Calculated properties

| Crystal | Case | Functional | Remark | Result |
|---|---|---|---|---|
| Mg at the Σ9 (221)[1-10] symmetric tilt grain boundary in fcc Cu | one solute atom per 0.77 nm² | PBEsol | the same calculation in r2SCAN missed its lab check | E_seg at the most favorable segregation site, relative to a substitutional site in bulk Cu (negative if bound) -0.36 eV |
| In at the coincidence-type interphase boundary between (111)-oriented Cu and (0001)-oriented, Ta-terminated trigonal Ta₂N | substituting on the most compressed Cu site, one solute atom per 0.72 nm², matched at 13:9 surface cells, rotated by 13.9°, Ta2N strained by -1.2% and -1.2% | r2SCAN | not checked against measurements; an idealized interface, with no sites tried inside the Ta2N | segregation energy ΔE_seg from a bulk Cu substitutional site (negative if bound) 0.73 eV |
| Bi at the Cu/TaN coincidence phase boundary, (111) plane of Cu against the Ta-terminated (0001) plane of WC-type TaN | substituting on the most compressed Cu site, one solute atom per 0.66 nm², matched at 4:3 surface cells, rotated by 30°, TaN strained by -0.6% and -0.6% | r2SCAN | not checked against measurements; an idealized interface, with no sites tried inside the TaN | segregation energy ΔE_seg from a bulk Cu substitutional site (negative if bound) -0.04 eV |
| Si segregated to the coincidence interface between Cu(111) and C-terminated 3C-SiC(1̄1̄1̄) | substituting on the most open Cu site, one solute atom per 0.72 nm², matched at 13:9 surface cells, rotated by 13.9°, SiC strained by -1.4% and -1.4% | r2SCAN | not checked against measurements; an idealized interface, with no sites tried inside the SiC | segregation energy ΔE_seg from a bulk Cu substitutional site (negative if bound) -0.02 eV |
| interfacial Ag in the Cu(111)/Ti-TiN(111) coincidence interface (Ti-terminated TiN) | one solute atom per 0.66 nm², matched at 4:3 surface cells, rotated by 30°, TiN strained by -2.4% and -2.4% | RPBE | not checked against measurements; an idealized interface, with no sites tried inside the TiN | E_seg at the most favorable segregation site, relative to a substitutional site in bulk Cu (negative if bound) -0.10 eV |
| Ni at the Cu(111)/Ru(0001) coincidence interface | one solute atom per 0.72 nm², matched at 13:12 surface cells, rotated by 16.1°, Ru strained by -2.7% and -2.7% | RPBE | not checked against measurements; an idealized interface, with no sites tried inside the Ru | E_seg at the most favorable segregation site, relative to a substitutional site in bulk Cu (negative if bound) -0.03 eV |
| Pd at the Cu(111)/β-Si₃N₄(0001) coincidence interface | substituting on the most open Cu site, one solute atom per 0.50 nm², matched at 9:1 surface cells, rotated by 0°, Si3N4 strained by -0.3% and -0.3% | r2SCAN | not checked against measurements; an idealized interface, with no sites tried inside the Si3N4 | segregation energy ΔE_seg from a bulk Cu substitutional site (negative if bound) -0.01 eV |